Calculated properties

Compound; Symmetry; Case; Method; Remark; Result
γ-TiCu; -; (100) in-plane biaxial strain of -1%; PBEsol; doubtful; distance from Ti to its farthest first-shell neighbor 3.121 Å
Zr2TiGeO8; Cm; (100) in-plane biaxial strain of +3%; r2SCAN; -; "distance from Ti to its farthest first-shell neighbor 2.469 Å; relative change in the (100) interplanar spacing -2.745 %"
TiTaAl6; Cmmm; (010) in-plane biaxial strain of -1.5%; r2SCAN; -; "distance from Ti to its farthest first-shell neighbor 2.856 Å; relative change in the (010) interplanar spacing 0.588 %"
TiCo2NiSi2; Pmc2_1; -3% uniaxial strain parallel to [100]; PBEsol; -; "distance from Ti to its farthest first-shell neighbor 2.787 Å; mean transverse strain ε_trans 1.367 %"
NbTiSiGe; Pmmm; at p = 2.5 GPa; PBE; -; "distance from Ti to its farthest first-shell neighbor 2.972 Å; ΔV/V0 -1.789 %"
HfZr2TiSi4; Pmm2; at 4 GPa; LDA; -; "distance from Ti to its farthest first-shell neighbor 3.270 Å; ΔV/V0 -2.918 %"
FeB-type titanium monoboride; -; (001) in-plane biaxial strain of -1%; PBEsol; -; "distance from Ti to its farthest first-shell neighbor 2.534 Å; relative change in the (001) interplanar spacing 0.410 %"
TiSn2Se6; C2/m; -1.5% uniaxial strain along [010]; PBE+D3(BJ); -; "distance from Ti to its farthest first-shell neighbor 2.586 Å; mean transverse strain ε_trans 0.570 %"
TiVO4; Pc; (010) in-plane biaxial strain of -1.5%; PBEsol; -; "distance from Ti to its farthest first-shell neighbor 2.035 Å; relative change in the (010) interplanar spacing 1.705 %"
Pb2SnTiO6; Amm2; (001) in-plane biaxial strain of +0.5%; PBEsol; -; "distance from Ti to its farthest first-shell neighbor 2.219 Å; relative change in the (001) interplanar spacing -0.737 %"
orthorhombic barium titanate; -; (100) in-plane biaxial strain of -2.4%; PBE; -; "distance from Ti to its farthest first-shell neighbor 2.028 Å; relative change in the (100) interplanar spacing 1.693 %"
ordered Zr0.25Ti0.75Si2; C222; (001) in-plane biaxial strain of +1%; PBE; -; "distance from Ti to its farthest first-shell neighbor 2.884 Å; relative change in the (001) interplanar spacing -0.327 %"
TiSiS2; Pmm2; +1% uniaxial strain parallel to [100]; PBE+D3(BJ); -; "distance from Ti to its farthest first-shell neighbor 2.522 Å; mean transverse strain ε_trans -0.305 %"
Hf2ZrTi3N6; Cm; +2% biaxial strain in the (001) plane; PBEsol; -; "distance from Ti to its farthest first-shell neighbor 2.373 Å; relative change in the (001) interplanar spacing -1.343 %"
ordered Hf0.5Ti0.5O2; C2/m; (001) in-plane biaxial strain of +1.5%; PBEsol; -; "distance from Ti to its farthest first-shell neighbor 2.033 Å; relative change in the (001) interplanar spacing -0.868 %"
W2TiVO8; Pmmm; +1.5% biaxial strain in the (001) plane; PBE; doubtful; "distance from Ti to its farthest first-shell neighbor 2.007 Å; relative change in the (001) interplanar spacing -0.609 %"
ZrTiSi4; F222; -1.2% uniaxial strain along [100]; PBE; -; "distance from Ti to its farthest first-shell neighbor 3.302 Å; mean transverse strain ε_trans 0.196 %"
HfZrTiN3; Imm2; (001) in-plane biaxial strain of +0.8%; PBE; -; "distance from Ti to its farthest first-shell neighbor 2.259 Å; relative change in the (001) interplanar spacing -0.552 %"
TiMoH; Cm; (100) in-plane biaxial strain of -0.8%; PBE; -; "distance from Ti to its farthest first-shell neighbor 1.895 Å; relative change in the (100) interplanar spacing 0.488 %"
TiW; Cmmm; -; PBEsol; -; distance from Ti to its farthest first-shell neighbor 2.752 Å
TiIr2NbO8; Cmmm; at 12 GPa; r2SCAN; -; "distance from Ti to its farthest first-shell neighbor 1.971 Å; ΔV/V0 -4.059 %"
TiWO5; Pmn2_1; at p = 15 GPa; r2SCAN; -; "distance from Ti to its farthest first-shell neighbor 1.697 Å; ΔV/V0 -7.649 %"
titanium dioxide(B); -; (001) in-plane biaxial strain of -1.5%; LDA; -; "distance from Ti to its farthest first-shell neighbor 2.110 Å; relative change in the (001) interplanar spacing 1.206 %"
TiSiGe; C2/m; (001) in-plane biaxial strain of +2.4%; PBEsol; -; "distance from Ti to its farthest first-shell neighbor 2.991 Å; relative change in the (001) interplanar spacing -1.335 %"